Simulation summary

amorphous gallium-zinc oxide (5:1 Ga:Zn), O atom (bonded to 3 Ga; 1.69 Å from the defect) at an O vacancy (charge +2; the missing O was bonded to 2 Ga and 1 Zn; nearest metals Ga at 1.6 Å, Ga at 2.4 Å, Zn at 2.8 Å, Ga at 3.4 Å and Ga at 3.6 Å) by r²SCAN (remark: such values missed their lab check; a learned potential made the glass) -> quadrupole coupling C_Q of ¹⁷O 6.69 MHz, field-gradient asymmetry η 0.60
amorphous In-Ga-Zn oxide (In:Ga:Zn = 2:3:1), O atom (bonded to 4 In; 3.06 Å from the defect) at an O vacancy holding one H (charge +1; as H on metal; the missing O was bonded to 1 In, 2 Ga and 1 Zn; nearest metals Ga at 1.8 Å, Zn at 2.2 Å, In at 2.4 Å, Ga at 3.1 Å and Zn at 3.5 Å) by HSE06 on r2SCAN geometries (remark: such values missed their lab check; a learned potential made the glass; includes a lasting rearrangement of the glass) -> quadrupole coupling C_Q of ¹⁷O 1.17 MHz
amorphous Ga2O3, O atom (bonded to 4 Ga at 1.92 to 2.29 Å), defect-free, quenched sample 7 by LAK on r2SCAN geometries (remark: such values missed their lab check; a learned potential made the glass) -> quadrupole coupling C_Q of ¹⁷O 3.80 MHz
a-In–Ga–Zn–O with cation ratio In:Ga:Zn = 2:1:3, O atom (bonded to 2 Ga and 1 Zn at 1.86 to 1.95 Å), pristine, quenched model 7 by LAK on r2SCAN geometries (remark: such values missed their lab check; a learned potential made the glass) -> quadrupole coupling C_Q of ¹⁷O 3.43 MHz